Computed values

At the DFT-LDA level, the (110) surface of Ca2AuN in Cmcm (6.8 Å film) shows an ionization potential of 2.82 eV.